{"compound": "clean (110) surface of tungsten", "system": "reaction HfCp(NMe2)3 → C11H22HfN3* + H* (by C-H scission; HfCp(NMe2)3 = (cyclopentadienyl)tris(dimethylamido)hafnium) at a full inhibitor layer of methanethiol (bound by MeSH → CH3S* + ½ H2; 8.1 per nm²), less one molecule per cell,, 1.48 nm² cell", "method": "r2SCAN+rVV10", "remark": "an unconfirmed saddle; the reference layer relaxed to a lower form", "net Bader charge of the reacting W atom at the TS [e]": 0.26, "net Bader charge of the reacting C atom at the TS [e]": 0.48, "net Bader charge of the reacting H atom at the TS [e]": -0.30}